Simulation summary

Q: What does r2SCAN give for SnBrF [No. 4]?
A: The electronic permittivity is 4.67.

Q: What does r2SCAN give for BeSn(PO$_4$)$_2$ [No. 81]?
A: The electronic permittivity is 2.59.

Task: estimate the r2SCAN result for KNaV$_2$O$_6$ [No. 15].
Answer: electronic permittivity 3.09, lowest optical vibration 47 cm⁻¹, highest vibration at Γ, with the longitudinal shift 1018 cm⁻¹ and polar coupling factor 1/ε∞ − 1/ε0 0.174

Q: What does r2SCAN give for cubic CsPbBr$_3$?
A: The electronic permittivity is 4.28.

Task: estimate the r2SCAN result for BiOI [No. 12].
Answer: electronic permittivity 6.49

Task: estimate the r2SCAN result for Na$_2$NiP$_2$ [No. 63].
Answer: electronic permittivity 13.96, lowest optical vibration 70 cm⁻¹, highest vibration at Γ, with the longitudinal shift 497 cm⁻¹, largest principal refractive index 5.01 and mean Born charge of Ni 0.01 e

Task: estimate the r2SCAN result for CaCN$_2$ [No. 166].
Answer: electronic permittivity 3.20, lowest optical vibration at Γ 250 cm⁻¹ and highest vibration at Γ, with the longitudinal shift 2222 cm⁻¹

Q: What does r2SCAN give for MgZrS$_2$ [No. 194]?
A: The electronic permittivity is 12.82, the lowest optical vibration at Γ is 84 cm⁻¹ and the highest vibration at Γ, with the longitudinal shift is 421 cm⁻¹.